First-principles data

CuNCO (Cmcm), under 8 GPa | rev-vdW-DF2 | reciprocal of the direction-averaged inverse hole effective mass 0.804 m0 | Hill-averaged shear modulus G$_H$ 23.23 GPa | E$_{VRH}$ 63.87 GPa | Poisson's ratio (Voigt–Reuss–Hill average) 0.374
Hf$_2$FeN (R-3m) | HSE06 | largest atomic spin magnetic moment 2.470 Bohr magnetons
Au2In2S3Te (C2) | PBEsol (remark: doubtful) | mean clamped-ion dielectric constant 10.31 | polarization-averaged long-wavelength refractive index 3.212
Mg$_2$CdZn$_4$O$_7$ (R3m), uniaxial ε_[0001] = -4.5%, ε$_⊥$ = 0 | r2SCAN | reciprocal of the direction-averaged inverse hole effective mass 0.764 m0 | strain energy E$_s$ 19.40 meV atom⁻¹ | uniaxial stress σ (positive in tension) -10.97 GPa
V$_2$WFe (Fm-3m) | r2SCAN | bulk modulus B 250 GPa
PdSi (Pm-3m) | SCAN+rVV10 | formation energy per atom -0.28 eV/atom; vs measured: PdSi (Pnma): formation enthalpy = -57.8 kJ/mol
Cr2PdTe6 (P-31m), at 8 GPa | OFR2 | DOS near E$_F$ (about ±0.2 eV) 0.374 states/eV per atom | spin polarization near E$_F$ 35.81 % | largest atomic spin magnetic moment 2.700 Bohr magnetons
RuCu$_5$ (Cmmm), under 5 GPa | SevenNet-l3i5 (machine-learned potential) | average volume per atom 12.0 Å3/atom
YSiTe$_3$ (P-31m) | PBEsol | electron band mass 0.43 m0
Co3Ni2Cu (P4mm) | vdW-DF-C09 | theoretical bandgap 0.00 eV
NbOBr2 (C2) | HSE06+D3 (remark: doubtful) | reciprocal of the direction-averaged inverse hole effective mass 5.348 m0
HfZrI$_4$Cl$_2$ (C2), biaxial ε$_∥$ = -2%, (001) plane | rev-vdW-DF2 | strain energy E$_s$ 2.569 meV atom⁻¹ | mean in-plane stress σ$_∥$ (positive = tensile) -0.557 GPa
CdHg2Zn2S5 (C2221) | PET-OMAD-S (machine-learned potential) | bulk modulus B 65 GPa
TiNb$_5$NiPt (Pmm2), biaxial ε$_∥$ = +0.75%, (100) plane | HSE06 | theoretical bandgap 0.00 eV
VCo (Pm-3m), +3% uniaxial strain along [111], other dimensions held | PET-OMat-S (machine-learned potential) | strain energy E$_s$ 9.954 meV atom⁻¹ | uniaxial stress σ (positive in tension) 8.586 GPa
ordered CsTe$_{0.75}$Se$_{0.25}$ (Pm) | r2SCAN | median energy of optical excitations 5.177 eV
MnFe$_3$ (Pmma), ε_[100] = +3%, uniaxial | PBEsol | DOS near E$_F$ (about ±0.2 eV) 1.135 states/eV per atom | spin polarization near E$_F$ 48.19 % | largest atomic spin magnetic moment 2.213 Bohr magnetons | strain energy E$_s$ 8.510 meV atom⁻¹ | uniaxial stress σ (positive in tension) 8.314 GPa
C$_{24}$H$_{15}$F$_6$O$_8$AsS$_8$ (P-1) | r²SCAN+rVV10 | average volume per atom 11.2 Å3/atom
Ga2PAs (Cm), +2% biaxial strain in the (010) plane | PBEsol | strain energy E$_s$ 8.690 meV atom⁻¹ | mean in-plane stress σ$_∥$ (positive = tensile) 3.183 GPa
Al$_2$BN$_2$Sb (P3m1) | MACE-MPA-0 (machine-learned potential) (remark: without LO-TO splitting) | top zone-centre optical mode 1062 cm⁻¹
C$_6$H$_{12}$Se$_2$ (P-1), under 0.5 GPa | HSE06+D3 | largest C–ligand distance in the first coordination shell 1.489 Å | relative volume variation -5.104 %
AlSeF (P-1), same cell size and shape as AlTeF | optPBE-vdW | bulk modulus B 6 GPa
ZnCN$_2$ (R-3m), ε_[1-100] = +2%, uniaxial | rev-vdW-DF2 | strain energy E$_s$ 1.449 meV atom⁻¹ | uniaxial stress σ (positive in tension) 2.217 GPa
Cu2HgGeSe3Te (Cm) | PET-MAD-S 1.6 (machine-learned potential) | lowest zone-center optical phonon frequency (negative if imaginary) 36.56 cm⁻¹